Computed values

HfSSe in P3m1, nanosheet, 2 layers by LDA (remark: doubtful) -> electron affinity 5.51 eV
Pb2Pd(1 0 1) in I4/mcm, 8.9 Å film by r2SCAN -> work function 3.99 eV
GaInS2 in P63mc, nanosheet, 1 layer by PET-OMat-S+D3(BJ) (machine-learned potential) -> cleavage energy 0.30 J/m²
Au(1 1 0) in Im-3m, 6.9 Å film by PBE+D3(BJ) -> density of states within about 0.2 eV of the Fermi level 0.296 states/eV per atom